First-principles data

ωB97X-D3(BJ) run on the transition state of the gas-phase ligand exchange SiF2(CH2CH3)2 + Zn(C2H5)2 → SiF(CH2CH3)3 + Zn(C2H5)F, singlet path finished: Zn-F distance (forming bond) = 2.27 Å, Zn-F Mayer bond order (forming bond) = 0.16